DFT results

InGaZnO4 in a low-density amorphous state at 5.53 g/cm³, O atom (bonded to 2 In and 1 Zn; 3.54 Å from the defect) at interstitial H (charge -1; as a hydroxyl; nearest metals Ga at 2.6 Å, Ga at 2.7 Å, Zn at 2.8 Å, In at 2.9 Å and In at 3.0 Å) | r2SCAN meta-GGA (remark: not checked against measurements; a learned potential made the glass; metals trap two of the electrons, and in HSE06 such forms are almost never as stable as charge +1; includes a lasting rearrangement of the glass; without the cell's charged background, about 0.2 eV higher per unit of positive charge; with the core hole its sign may differ) | O 1s binding energy shift in the initial-state approximation, relative to the O mean in the pristine film: -0.35 eV | initial-state O 1s core-level binding energy shift relative to the same atom in the defect-free structure: -0.43 eV
amorphous SiO2 with 4.1 OH per nm², reaction C2H3O2* + H2 → AcOH + H* at a full inhibitor layer of acetic acid (bound by AcOH + OH* → C2H3O2* + H2O; 3.4 per nm²), 1.45 nm² cell | rev-vdW-DF2//r2SCAN+rVV10 (remark: r2SCAN+rVV10 missed its lab check on layers' densities and losses; one patch of a glass that a learned potential made; the slab has a lower form) | activation energy from the adsorbed state: 1.69 eV | transition-state energy relative to the separated reactants: 1.58 eV | energy change of reaction from isolated reactants to adsorbed products: 0.60 eV | reaction energy to the fully separated products, referenced to the separated reactants: 1.04 eV | by-product desorption energy: 0.44 eV